Task: estimate the RPBE + transition-state theory with a kT/h prefactor result for a threefold-coordinated Si atom (O_3≡Si•) near the interface of SiO₂ on polar 4H-SiC faces (4.6 Å into the amorphous SiO2 from interface 1, the Si face, (0001), of 4H-SiC against SiO2, total charge 0, reaction: Si-H → bare Si + H on a nearby anion) (remark: one path at one site in one model; the same calculation in HSE06 missed its lab check).
Answer: log10 kf (kf in s⁻¹, ZPE-corrected) at 125 °C -28.4, log10 kf (kf in s⁻¹, ZPE-corrected) at 400 °C -11.3, decadic logarithm of the ZPVE-corrected rate constant of the reverse reaction in s⁻¹ at 125 °C -2.6 and decadic logarithm of the ZPVE-corrected rate constant of the reverse reaction in s⁻¹ at 400 °C 4.0

Q: What does HISS + transition-state theory with a kT/h prefactor give for an O vacancy near the interface of nitrided SiO2 on Si(001) (5.0 Å into the amorphous SiO2 from interface 1, total charge 0, reaction: Si-Si + H2 → Si-H + H-Si) (remark: one path at one site in one model; not checked against measurements)?
A: The log10 kf (kf in s⁻¹, ZPE-corrected) at 125 °C is -20.0, the log10 kf (kf in s⁻¹, ZPE-corrected) at 400 °C is -6.3, the decadic logarithm of the ZPVE-corrected rate constant of the reverse reaction in s⁻¹ at 125 °C is -17.6 and the decadic logarithm of the ZPVE-corrected rate constant of the reverse reaction in s⁻¹ at 400 °C is -4.9.